First-principles data

[PBE] TaNbO5 (P2/m): conduction-band effective mass = 1.41 m0
[PBE] MgCl₂ (P4₂/mnm), -1% equibiaxial strain in (001): conduction-band effective mass = 0.37 m0
[PBE] HfGeO4 (I41/a) (remark: doubtful): conduction-band effective mass = 0.72 m0
[r²SCAN] GeSnS₂Se₂, nanosheet (remark: doubtful): conduction-band effective mass = 0.38 m0